{"formula": "Ti3Mo3Al2 (10-10) surface", "sg": "R32, #155", "case": "t_film = 8.1 Å", "xc": "EAM (force field)", "surface energy [J/m²]": 1.41}
{"formula": "potassium hexahydridosilicate (11-20) surface", "sg": "P-3m1, #164", "case": "t_film = 5.3 Å", "xc": "GGA-PBEsol", "electron affinity [eV]": 2.11}
{"formula": "Mg2ScSbO6", "sg": "R3, #146", "case": "neutral Sb-on-Mg antisite defect (site 2 of 2), 40-atom cell, chemical potentials of the pure elements", "xc": "GGA-PBEsol", "formation energy [eV]": 6.54}
{"formula": "TiWCr2N2", "sg": "P4mm, #99", "xc": "OFR2", "remark": "doubtful: it includes the strain energy of another functional's geometry", "formation energy [eV per atom]": -0.79}
{"formula": "beta-arsenic telluride", "sg": "R-3m, #166", "case": "Ir at the Te position (6-fold site), sublattice concentration 1/21", "xc": "HSE06+D3(BJ)", "remark": "doubtful: it includes the strain energy of another functional's geometry", "substitution energy [eV]": 0.95}
{"formula": "SrAu2AgZn2", "sg": "P-3m1, #164", "xc": "SevenNet-l3i5 (machine-learned potential)", "formation energy [eV per atom]": -0.40}
{"formula": "La4HfZrRu2As4O4", "sg": "I-42m", "xc": "MACE-MPA-0 (machine-learned potential)", "transverse speed of sound in a polycrystal [km/s]": 2.328, "elastic Debye temperature [K]": 290.4}
{"formula": "FeNiZn2", "sg": "P4/mmm", "case": "(110) surface, 5.5 Å film", "xc": "r²SCAN", "surface energy [J/m²]": 1.81}